DFT results

rhombohedral ordered SnS1.5Te0.25Se0.25 (R3m) by PBEsol => K0 39 GPa